Calculated properties

amorphous Si4O5N2, one N2 molecule by r2SCAN on r2SCAN+rVV10 geometries (remark: not checked against measurements; a learned potential made the glass) => barrier to permeation (highest point of the easiest path through the glass, relative to the free gas, median over 5 cells) 2.02 eV, barrier to diffusion (highest point of the easiest path through the glass, relative to the lowest site, median over 5 cells) 2.05 eV
non-crystalline In–Ga–Zn oxide with [In]:[Ga]:[Zn] = 1:1:4, 48 Zn atoms, defect-free quenched configuration #1 by r2SCAN (remark: not checked against measurements; a learned potential made the glass) => mean initial-state Zn 1s binding-energy shift (of the 38 bonded to 4 O, relative to the mean of all) -0.01 eV, mean initial-state Zn 1s binding-energy shift (of the 9 bonded to 5 O, relative to the mean of all) -0.10 eV
clean Cu(111) single-crystal surface, ordered monolayer of the carboxylic acid C12H22O2 (R-COOH → RCOO* + ½ H2, R = undec-10-enyl) by optB88-vdW on rev-vdW-DF2 geometries (remark: not checked against measurements; a small difference, which magnifies errors) => reaction energy per added molecule (on going from 3.64 to 4.55 per nm², negative if favourable) -2.0 eV, reaction energy per added molecule (on going from 4.55 to 5.21 per nm², negative if favourable) -1.9 eV
gas-phase dissociation BMe(OiPr) → B(OiPr) + CH3 by r2SCAN-D4//ωB97X-D3(BJ) (remark: not checked against measurements) => bond dissociation energy at 0 K 2.55 eV
reaction [Zr(OH)4(H2O)2] + H2O2 ⇌ [Zr(O2)(OH)2(H2O)2] + 2 H2O in aqueous solution, ligand, in any protonation state: peroxide by r2SCAN-D4/SMD//B3LYP-D4 with no outer waters (remark: not checked against measurements, and ωB97M-V/SMD's mean absolute error on binding constants is 8.1 log units) => log10 of the equilibrium constant at 25 °C 3.6
atomic N adlayer on Al/Rh-terminated RhAl(110), surface cell area 1.01 nm² by rev-vdW-DF2 (remark: not checked against measurements; the surface itself rearranges) => mean formation energy per adsorbate (5.9 per nm², against N2(g)) 0.19 eV, mean formation energy per adsorbate (7.9 per nm², against N2(g)) 0.28 eV, mean formation energy per adsorbate (9.9 per nm², against N2(g)) 0.32 eV, mean formation energy per adsorbate (11.9 per nm², against N2(g)) 0.38 eV
(101)-oriented α-cristobalite SiO2 capped with 4.9 Cl atoms per nm² of surface, reaction Cl* + BuSH → SBu* + HCl (BuSH = butanethiol), cell footprint 1.63 nm², gas pressure set to 10 Pa by transition-state theory on optB88-vdW//r2SCAN+rVV10 (remark: r2SCAN+rVV10 missed its lab check on sticking probabilities) => Arrhenius activation energy of the reaction from the adsorbed state (250 °C) 1.42 eV, log10 of the rate constant of the reaction from the adsorbed state in s⁻¹ (250 °C) -2.2, log10 of the reverse rate constant in s⁻¹ (250 °C) 0.6, log10 of the reaction probability per collision (250 °C) -14.7
gaseous Si(NH2)(OMe)3, name: aminotrimethoxysilane by binary-encounter-Bethe (BEB) theory on Hartree-Fock orbitals with an ωB97M-V threshold (remark: not checked against measurements) => total electron-impact ionization cross section at 10 eV 0.0141 Å², total electron-impact ionization cross section at 12 eV 0.241 Å², total electron-impact ionization cross section at 15 eV 1.40 Å², total electron-impact ionization cross section at 20 eV 4.49 Å², total electron-impact ionization cross section at 30 eV 10.2 Å², total electron-impact ionization cross section at 50 eV 15.5 Å²
the gas-phase reaction BiH2(OMe) → BiH + MeOH by transition-state theory on r2SCAN-D4//PBE0-D3(BJ) (remark: not checked against measurements; the products need a change of spin) => log10 of the high-pressure rate constant in s⁻¹ (200 °C) -2.4, log10 of the high-pressure rate constant in s⁻¹ (300 °C) 0.4, log10 of the high-pressure rate constant in s⁻¹ (400 °C) 2.4
silicon (#227), Cr interstitial at the perfect screw dislocation, Burgers vector 1/2⟨110⟩, line along ⟨110⟩, core structure: glide set, reconstructed with a double period, one defect per 15.4 Å of line by HSE06 on r2SCAN geometries (remark: the same calculation in r2SCAN missed its lab check; the clean core has a lower form, which was corrected for) => binding energy to the dislocation (positive if they attract, Fermi level 0.22 eV above the valence band) 0.78 eV, binding energy to the dislocation (positive if they attract, Fermi level 0.95 eV above the valence band) 1.02 eV
SiI4 adsorbed on bare NiSi(010), in the setting Pnma, whose b is the shortest axis, coverage 0.89 per nm², reacted: split into SiI2 (on Ni and Si) and 2 × I (on Ni and Si), 2 I-Si bonds opened by vdW-DF2 (remark: not checked against measurements; the thin slab distorts; the surface is metastable, as it has a lower form; other products may be lower) => reactive adsorption energy from the gas (negative if exothermic) -2.75 eV
CH3CCHCCH(ads) on the mixed Sc–Si termination of ScSi(010) (unit cell edges c < a < b) by rev-vdW-DF2 => shortest bond from adsorbate C to surface Si 1.92 Å, shortest bond from adsorbate C to surface Sc 2.31 Å, longest C-C bond length within the adsorbate 1.52 Å